Calculated properties

| compound | space group | case | functional | p-type Seebeck coefficient S (CRTA, p = 10²⁰ cm⁻³, T = 300 K) [μV K⁻¹] | hole conductivity effective mass m*_c (p = 10²⁰ cm⁻³, T = 300 K) [m_0] | Fermi surface complexity factor at 300 K for a hole concentration of 10²⁰ cm⁻³ | p-type power factor maximised over carrier concentration at 300 K for a 10 fs scattering time [μW/(cm K²)] | best-axis power factor S²σ at optimal hole doping at 300 K for a relaxation time of 10 fs [μW/(cm K²)] | best-to-worst-axis S²σ ratio at 300 K, at the hole concentration that maximizes the best-axis S²σ |
|---|---|---|---|---|---|---|---|---|---|
| BaCu2O2 | I4_1/amd | temperature: 300, bands: hse06, doping: 20 | Boltzmann transport at a constant relaxation time (r2SCAN's bands fitted to HSE06's, with spin-orbit coupling) | 209 | 1.99 | 1.2 | 6.8 | 15.1 | 5.7 |